DFT results

formula, symmetry, measured, theory, energy of formation [eV per atom]
ZnI3Br, I4122, -, DFT-PBE, -0.45
InCd2LiSe4, "Pc, No. 7", -, r²SCAN+rVV10, -0.88
1T-ZrS2, -, "formation enthalpy = -577.4 kJ/mol, or -1.995 eV/atom (hexagonal, 298 K)", DFT-r2SCAN, -1.79
Cl6O8F4, "P-1, No. 2", -, r²SCAN+rVV10, -0.29
TlH2PO4, "P21, No. 4", -, r²SCAN+rVV10, -1.69
Ga2Co3Fe3, "Im-3m, No. 229", -, DFT-PBE, -0.09
ReTa3S6, "P63/mcm, No. 193", -, DFT-r2SCAN, -1.05
MoZrTe2S2, "P3m1, No. 156", -, DFT-r2SCAN, -1.04
AcRb2Se2, "R-3m, No. 166", -, r²SCAN+rVV10, -1.65
ullmannite-type IrBiSe, -, -, DFT-r2SCAN, -0.32
UNi3O6, "R-3, No. 148", -, r²SCAN+rVV10, -1.99
Sn2MgF6, "P21/c, No. 14", -, DFT-r2SCAN, -2.86
Ti4Li3O9, "C2/m, No. 12", -, DFT-r2SCAN, -3.05
Fe2Ga5, I4/mmm, -, DFT-r2SCAN, 0.10
CeOF2, P212121, -, DFT-r2SCAN, -3.88
Li2BaF4, Ama2, -, DFT-r2SCAN, -3.54
Na2Si5B50O18, "P1, No. 1", -, r²SCAN+rVV10, -1.16
vacancy-ordered double perovskite Cs2TeCl6, Fm-3m, -, r²SCAN+rVV10, -1.61
NaSrPtAs, Pnma, -, DFT-PBE, -0.77
Sn3CdCa5, "R-3m, No. 166", -, DFT-r2SCAN, -0.63
Pb2K2TeSe2, "Fdd2, No. 43", -, r²SCAN+rVV10, -0.92
MnFe2S4, R3m, -, DFT-r2SCAN, -0.67
AuSbF8, P-1, -, r²SCAN+rVV10, -1.90
TcAsP3, "P-1, No. 2", -, DFT-r2SCAN, -0.41